First-principles data

amorphous zinc gallium hafnium oxide (Zn$_{0.46}$Ga$_{0.34}$Hf$_{0.2}$O$_{1.37}$) by r2SCAN with HSE06's shift (remark: a learned potential made the glass) → index of refraction (n) for 633 nm light 1.957
a-Si$_{0.744}$N$_{0.256}$:H (14 at.% H, 2.447 g/cc) by r2SCAN with HSE06's shift (remark: a learned potential made the glass; this method failed a lab check: refractive index) → index of refraction (n) for 633 nm light 3.481
a-IZO (Zn:In = 56:44) by r2SCAN with HSE06's shift (remark: a learned potential made the glass) → index of refraction (n) for 633 nm light 2.165
amorphous Sn43In31Ga14Zn12 oxide by r2SCAN with HSE06's shift (remark: a learned potential made the glass) → index of refraction (n) for 633 nm light 2.072